ordered Cd₀.₅Zn₀.₅Se [P3m1], lattice parameters set to HgZnSe₂ values by GGA-PBEsol → average nearest-neighbour interatomic distance 2.504 Å, mean Cd-site bond distance (CN = 4) 2.616 Å
ordered W₀.₅Mo₀.₅S₂, freestanding sheet, biaxial strain ε∥ = +1.5% by GGA-PBE → average nearest-neighbour interatomic distance 2.424 Å, vertical height h between the lowest and highest atoms 3.102 Å, shortest W nearest-neighbour distance 2.420 Å, distance from W to its farthest first-shell neighbor 2.428 Å
HfTi2TaN4 [P3m1], +3.6% shear strain between [0001] and [1-100] by GGA-PBE → average nearest-neighbour interatomic distance 2.144 Å, shortest Hf nearest-neighbour distance 2.190 Å, distance from Hf to its farthest first-shell neighbor 2.280 Å
B₂N₃Sb [P3m1], lattice parameters set to AlB₂N₃ values by rev-vdW-DF2 → average nearest-neighbour interatomic distance 1.712 Å, Sb-site bond distance averaged over the first neighbor shell 2.153 Å
FeGeIr₂Ni₄ [P4/mmm], (100) in-plane biaxial strain of -1.5%, no out-of-plane cell relaxation by GGA-PBE → average nearest-neighbour interatomic distance 2.504 Å, shortest Fe nearest-neighbour distance 2.530 Å, distance from Fe to its farthest first-shell neighbor 2.569 Å
InO₄Ta [Cmmm], (100) in-plane biaxial strain of +2%, no out-of-plane cell relaxation by GGA-PBE → average nearest-neighbour interatomic distance 2.038 Å, shortest In nearest-neighbour distance 2.157 Å, distance from In to its farthest first-shell neighbor 2.346 Å
GaAlAs2 [P3m1], +4.5% biaxial strain in the (0001) plane, other dimensions held by GGA-PBEsol → average nearest-neighbour interatomic distance 2.508 Å, shortest As nearest-neighbour distance 2.504 Å, distance from As to its farthest first-shell neighbor 2.550 Å
GeTe, sheet by GGA-PBEsol → average nearest-neighbour interatomic distance 2.700 Å, vertical height h between the lowest and highest atoms 3.042 Å, a 4.174 Å, b-axis lattice constant 4.238 Å, mean Te-site bond distance (CN = 3) 2.811 Å
HfN₂Nb [P6̄m2], lattice parameters set to TiNbN₂ values by GGA-PBEsol → average nearest-neighbour interatomic distance 2.163 Å, mean Hf-site bond distance (CN = 6) 2.195 Å
As₂Cu₃Pt [P4̄m2], +3% [001]/[110] shear strain by LDA → average nearest-neighbour interatomic distance 2.434 Å, shortest Cu nearest-neighbour distance 2.365 Å, distance from Cu to its farthest first-shell neighbor 2.729 Å
CoCuGa₃ [P3m1], lattice parameters set to CoCuAl₃ values by GGA-PBE → average nearest-neighbour interatomic distance 2.431 Å, Ga-site bond distance averaged over the first neighbor shell 2.714 Å
ordered Mg₀.₅Zn₀.₅Cl₂ [C2/m], (100) in-plane biaxial strain of +3.6%, no out-of-plane cell relaxation by PBE+D3(BJ) → average nearest-neighbour interatomic distance 2.514 Å, shortest Mg nearest-neighbour distance 2.532 Å, distance from Mg to its farthest first-shell neighbor 2.540 Å
GePt₂Si₃Ti₂ [Pm], lattice parameters set to Pt₂Ni₂GeSi₃ values by GGA-PBEsol → average nearest-neighbour interatomic distance 2.421 Å, mean Ti-site bond distance (CN = 10) 2.595 Å
Ti2CO2 [I-4m2], +3% uniaxial strain along [100], other dimensions held by GGA-PBEsol → average nearest-neighbour interatomic distance 1.881 Å, shortest C nearest-neighbour distance 2.038 Å, distance from C to its farthest first-shell neighbor 2.047 Å
NiO [P4/nmm], lattice parameters set to SnO values by rev-vdW-DF2 → average nearest-neighbour interatomic distance 1.923 Å, mean Ni-site bond distance (CN = 4) 1.923 Å
delta-NNb, lattice parameters set to ZrN values by LDA → average nearest-neighbour interatomic distance 2.265 Å, mean Nb-site bond distance (CN = 6) 2.265 Å
CHfMo₂N₃Ti [P3m1], uniaxial [11̄00] strain of +3.6%, laterally clamped by GGA-PBE → average nearest-neighbour interatomic distance 2.206 Å, shortest Ti nearest-neighbour distance 2.181 Å, distance from Ti to its farthest first-shell neighbor 2.221 Å
Co₈NbTi₃ [R3m], +3% biaxial strain parallel to (112̄0) by GGA-PBEsol (remark: doubtful) → average nearest-neighbour interatomic distance 2.442 Å, shortest Nb nearest-neighbour distance 2.697 Å
Li₂NbO₆Ta [R3], uniaxial [0001] strain of -2.25%, laterally clamped by GGA-PBEsol → average nearest-neighbour interatomic distance 1.926 Å, shortest Nb nearest-neighbour distance 1.898 Å, distance from Nb to its farthest first-shell neighbor 2.065 Å
ordered CdS₀.₇₅Te₀.₂₅ [Amm2], (010) in-plane biaxial strain of +3%, no out-of-plane cell relaxation by GGA-PBE → average nearest-neighbour interatomic distance 2.651 Å, shortest S nearest-neighbour distance 2.593 Å, distance from S to its farthest first-shell neighbor 2.698 Å
Ge₂S₅SbSc, freestanding sheet, biaxial strain ε∥ = +1% by GGA-PBE → average nearest-neighbour interatomic distance 2.656 Å, vertical height h between the lowest and highest atoms 12.37 Å, shortest Sb nearest-neighbour distance 2.658 Å, distance from Sb to its farthest first-shell neighbor 2.913 Å
ordered Sn₀.₅Ge₀.₅O₂ [Cmmm], uniaxial [010] strain of +2.4%, laterally clamped by GGA-PBEsol → average nearest-neighbour interatomic distance 1.939 Å, shortest Ge nearest-neighbour distance 1.897 Å, distance from Ge to its farthest first-shell neighbor 1.958 Å
AuPb₄Rh [I422], uniaxial [110] strain of +1.6%, laterally clamped by GGA-PBEsol → average nearest-neighbour interatomic distance 2.966 Å, shortest Au nearest-neighbour distance 2.887 Å, distance from Au to its farthest first-shell neighbor 3.017 Å
HfMgO₃ [R3̄], lattice parameters set to MgTiO₃ values by GGA-PBE → average nearest-neighbour interatomic distance 1.980 Å, mean Hf-site bond distance (CN = 3) 1.977 Å